{"compound": "Ge3 Pb1 Se6 Sn2", "system": "nanosheet", "method": "rSCAN", "remark": "doubtful", "ionization energy [eV]": 4.81}